Compound & Symmetry & System & Functional & Result & experiment \\
\hline
Mn2VI6 & Pnnm & - & r2SCAN+U+rVV10 & density 5.10 g/cm³; energy above competing phases 17 meV/atom & - \\
Fe$_2$Al$_2$Si$_3$ & P1 & - & r2SCAN meta-GGA & density 4.10 g/cm³; energy above competing phases 66 meV/atom; cohesive energy 4.55 eV/atom & - \\
Rb2W2O3(O2)4·3H2O & P-1 & - & r2SCAN meta-GGA & density 4.34 g/cm³; energy above competing phases 133 meV/atom; cohesive energy 4.33 eV/atom & - \\
Ti$_3$C & Immm & - & r2SCAN meta-GGA & density 4.42 g/cm³; energy above competing phases 80 meV/atom; cohesive energy 5.90 eV/atom; states at Fermi level 0.90 per eV per atom & - \\
Co$_2$In$_2$Si$_3$ & P6$_3$/mmc & - & r2SCAN meta-GGA & density 6.77 g/cm³; energy above competing phases 574 meV/atom; cohesive energy 3.77 eV/atom; states at Fermi level 0.41 per eV per atom & - \\
Co2PdZn2 & I4/mmm & - & r2SCAN meta-GGA & density 9.33 g/cm³; cohesive energy 3.52 eV/atom; states at Fermi level 0.49 per eV per atom & - \\
PtGaSi & R-3m & - & r2SCAN meta-GGA & density 9.78 g/cm³; cohesive energy 4.97 eV/atom; states at Fermi level 0.34 per eV per atom & - \\
titanium niobate (TiNb$_2$O$_7$) & C2/c & ISPIN = 1 & r2SCAN+rVV10 & density 5.05 g/cm³; cohesive energy 6.89 eV/atom & TiNb2O7 (monoclinic, C2/m): density 4.34 g/cm³ \\
Ge$_2$Bi$_5$ & P$\bar{1}$ & - & r2SCAN+rVV10 & density 8.77 g/cm³; energy above competing phases 57 meV/atom; cohesive energy 2.92 eV/atom; states at Fermi level 0.12 per eV per atom & - \\
calcium difluoride (CaF$_2$) & P$\bar{6}$2m & - & r2SCAN meta-GGA & density 3.57 g/cm³; energy above competing phases 45 meV/atom; cohesive energy 5.48 eV/atom & CaF2 (CaF2 type, Fm-3m): density 3.18 g/cm³; CaF2 (Fm-3m): cohesive energy 1548 kJ/mol \\
molybdenum(VI) sulfide (MoS$_3$) & Pc & - & r2SCAN+rVV10 & density 4.01 g/cm³; energy above competing phases 20 meV/atom; cohesive energy 4.53 eV/atom & - \\
WFeBi$_2$ & P3 & - & r2SCAN+rVV10 & density 11.04 g/cm³; energy above competing phases 85 meV/atom; cohesive energy 4.52 eV/atom; states at Fermi level 0.36 per eV per atom & - \\
trimanganese diphosphide (Mn$_3$P$_2$) & Cmcm & - & r2SCAN+rVV10 & density 5.45 g/cm³; cohesive energy 3.98 eV/atom; states at Fermi level 0.254 per eV per atom & Mn3P2 (phase not stated): density 5.12 g/cm³ (291 K) \\
V$_2$Se$_9$ & C2/c & - & r2SCAN+rVV10 & density 4.98 g/cm³; energy above competing phases -5 meV/atom; cohesive energy 3.58 eV/atom & - \\
Cs10Ge4MoS16 & Cm & - & r2SCAN meta-GGA & density 3.29 g/cm³; energy above competing phases 19 meV/atom; cohesive energy 3.57 eV/atom & - \\
TiO$_2$(N$_2$O$_4$) & P$\bar{1}$ & - & r2SCAN+U+rVV10 & density 2.53 g/cm³; energy above competing phases 52 meV/atom & - \\
K2MgPb & Cmcm & - & r2SCAN meta-GGA & density 3.23 g/cm³; energy above competing phases -30 meV/atom; cohesive energy 1.80 eV/atom & - \\
InNbRuS5 & I-4 & - & r2SCAN+rVV10 & density 4.85 g/cm³; energy above competing phases 156 meV/atom; cohesive energy 4.74 eV/atom & - \\
TaMoFe$_4$ & F$\bar{4}$3m & - & r2SCAN meta-GGA & density 10.47 g/cm³; energy above competing phases 77 meV/atom; cohesive energy 5.37 eV/atom; states at Fermi level 0.55 per eV per atom & - \\
Zn$_3$Sb$_2$P$_4$ & P$\bar{1}$ & ISPIN = 1 & r2SCAN+rVV10 & density 4.48 g/cm³; cohesive energy 2.93 eV/atom & - \\
ZnZrTe$_3$ & P2$_1$/m & - & r2SCAN+rVV10 & density 6.04 g/cm³; energy above competing phases 32 meV/atom; cohesive energy 3.85 eV/atom; states at Fermi level 0.09 per eV per atom & - \\
CoSbO$_3$ & P2$_1$/c & - & r2SCAN+U+rVV10 & density 6.20 g/cm³; energy above competing phases 24 meV/atom & - \\
Ca$_4$VO$_5$ & R$\bar{3}$m & - & r2SCAN meta-GGA & density 3.78 g/cm³; energy above competing phases 27 meV/atom; cohesive energy 5.73 eV/atom & - \\
W$_3$N$_5$ & Cmcm & - & r2SCAN meta-GGA & density 11.22 g/cm³; energy above competing phases 291 meV/atom; cohesive energy 6.22 eV/atom; states at Fermi level 0.16 per eV per atom & W0.6N (alloy, δ_H^IV, P63): density 10.63 g/cm³ (film, X-ray density from approximate composition) \\